Calculated properties

| formula | symmetry | case | theory | remark | ΔE vs. the FM-initialized calculation [meV per Co atom] |
|---|---|---|---|---|---|
| AuCo2Sn | P-6m2 | spins alternating (10-10) planes | PBE | doubtful: it includes the strain energy of another functional's geometry | 20.73 |
| NbCoAl2 | P4/mmm | no spin | LDA | doubtful: it includes the strain energy of another functional's geometry | -1.55 |
| ThCr2Si2-type BaCo2As2 | I4/mmm | spins alternating (110) planes | LDA | doubtful: it includes the strain energy of another functional's geometry | -1.76 |
| CoAg2Al2 | R-3m | spins alternating (11-20) planes | LAK | doubtful: it includes the strain energy of another functional's geometry | 14.62 |
| Co | Fm-3m | no spin | MS2 | doubtful: it includes the strain energy of another functional's geometry | 374.0 |
| CoAg2Al3 | P3m1 | no spin | r2SCAN | doubtful: it includes the strain energy of another functional's geometry | -2.39 |
| SrY2CoO5 | Immm | no spin | r2SCAN | doubtful: it includes the strain energy of another functional's geometry | 1001 |
| CoAl | R-3m | no spin | rSCAN | doubtful: it includes the strain energy of another functional's geometry | 93.25 |
| CdCoF4 | Cmmm | spins alternating (110) planes | rSCAN | doubtful: it includes the strain energy of another functional's geometry | -2.83 |
| Co3Pd2 | I4/mmm | no spin | PBE | doubtful: it includes the strain energy of another functional's geometry | 374.4 |
| Co8Sb3As | P4mm | no spin | PBEsol | - | 29.72 |
| Co3Pd | Imm2 | no spin | PBEsol | doubtful: it includes the strain energy of another functional's geometry | 374.5 |
| Pd4Co2Si3 | Amm2 | spins alternating (010) planes | PW91 | doubtful: it includes the strain energy of another functional's geometry | 11.79 |
| C15 HfCo2 | - | no spin | PBEsol | doubtful: it includes the strain energy of another functional's geometry | 5.39 |
| ThCr2Si2-type LaCo2P2 | - | spins alternating (001) planes | r2SCAN | doubtful: it includes the strain energy of another functional's geometry | 9.51 |
| CoAg | P63/mmc | no spin | SCAN | doubtful: it includes the strain energy of another functional's geometry | 894.1 |